Task: estimate the r2SCAN+rVV10 result for ZrCp(NMe2)3 adsorbed on fluorinated rutile SnO2(110), with 4.7 terminal F and 4.7 bridging F per nm² (coverage 0.78 per nm², intact) (remark: the gap nearly closes, so it's sensitive to the cell and method; a lower structure may have been missed; at best metastable, as a reacted form is lower in r2SCAN+rVV10).
Answer: shortest bond from adsorbate Zr to surface F 2.23 Å, largest change in Zr-N bond length on adsorption 0.316 Å, largest change in Zr-C bond length on adsorption -0.071 Å and largest change in C-N bond length on adsorption -0.012 Å